First-principles data

baddeleyite (ZrO<sub>2</sub>), (H<sub>i</sub>–Mg<sub>Zr</sub>) defect complex, lowest-energy configuration for each charge state by HSE06 (remark: the pair may not be bound; not checked against measurements) → lowest principal value of the elastic dipole (positive if it expands the crystal) (charge -3, Fermi level at the valence band top) -2.9 eV, middle principal value of the elastic dipole (positive if it expands the crystal) (charge -3, Fermi level at the valence band top) 1.8 eV, highest principal value of the elastic dipole (positive if it expands the crystal) (charge -3, Fermi level at the valence band top) 15.3 eV